Computed values

Task: estimate the PBEsol ΔSCF on r2SCAN+rVV10 geometries result for a surface Al atom (bonded to H and 3 O; 0.6 Å above the adsorbate-free surface's top heavy atom; one of 2 alike) beside reacted SiH2 (split into Si (on O) and 2 × H (on Al)) on bare alpha-Al2O3 (0001) (adsorption density 0.73 nm⁻²) (remark: its lab check passed, but had no case like this; other products may be lower).
Answer: core-level Al 2p3/2 binding-energy shift (relative to the substrate's own line) -0.75 eV

Task: estimate the r2SCAN ΔSCF on r2SCAN+rVV10 geometries result for a surface Al atom (bonded to 3 N, and to Cl of the adsorbate; 1.7 Å below the adsorbate-free surface's top heavy atom) beside reacted AlCl3 (split into AlCl2 (on Al and F) and Cl (on Al)) on AlN(0001), with three F for every four top Al atoms (coverage 1.00 per nm²) (remark: its lab check passed, but had no case like this; the slab has an unscreened polarization field; the slab's own field lowers the top's lines by roughly 0.55 eV against the substrate's; other products may be lower).
Answer: core-level Al 2p3/2 binding-energy shift (relative to the substrate's own line) -0.13 eV and initial-state part of the Al 2p3/2 shift (relative to the substrate's own line) -0.27 eV

Task: estimate the PBEsol ΔSCF on r2SCAN+rVV10 geometries result for a surface Al atom (bonded to 6 Ni and 4 Al, and to I of the adsorbate; 0.1 Å below the adsorbate-free surface's top heavy atom) beside reacted HI (split into I (on Al and Ni) and H (on Ni)) on pristine NiAl(110) (adsorption density 1.08 nm⁻²) (remark: its lab check passed, but had no case like this; other products may be lower).
Answer: core-level Al 2p3/2 binding-energy shift (relative to the substrate's own line) 0.54 eV

Task: estimate the r2SCAN ΔSCF on r2SCAN+rVV10 geometries result for a surface Al atom (bonded to 6 Ru and 3 Al, and to N of the adsorbate; level with the adsorbate-free surface's top heavy atom) beside adsorbed atomic N on pristine RuAl(110) (adsorption density 1.00 nm⁻²) (remark: its lab check passed, but had no case like this).
Answer: core-level Al 2p3/2 binding-energy shift (relative to the substrate's own line) 0.59 eV, initial-state part of the Al 2p3/2 shift (relative to the substrate's own line) 0.70 eV and final-state (screening) part of the Al 2p3/2 shift (relative to the substrate's own line) -0.11 eV